Calculated properties

Task: estimate the PBEsol result for the (010) facet of Sc<sub>3</sub>As<sub>2</sub>S (space group Immm) (slab thickness = 8.0 Å).
Answer: DOS within ~0.2 eV of E<sub>F</sub> 0.283 states/eV per atom